DFT results

Ba2ZrHfO6 (space group P4/mmm); DFT-PBEsol; lowest optical phonon frequency at Γ (imaginary shown as negative) 78.98 cm^-1